bare Ru(0001) versus methylated amorphous SiO2 (SiOCH model) with 2.8 Si-CH3 per nm² and 1.4 OH per nm², initial uptake of RuO4 after the inhibitor aniline (100 Pa; a layer with a one-molecule gap in each cell wherever it stays), precursor supplied at 10 Pa; transition-state theory on rev-vdW-DF2//r²SCAN+rVV10 (no better than guessing on published processes) (remark: this method missed its lab check on sticking probabilities; first steps on ideal surfaces, not a film's selectivity; one patch of a glass that a learned potential made; the slab may have a lower form; this approach missed its lab check on selectivity; uptake on Ru(0001) may be too high; uptake on SiOCH is rough); log10 of the uptake rate on Ru(0001) over that on SiOCH (150 °C): 13.8; log10 of the uptake rate on Ru(0001) over that on SiOCH (250 °C): 11.9; log10 of the uptake rate on Ru(0001) over that on SiOCH (350 °C): 10.6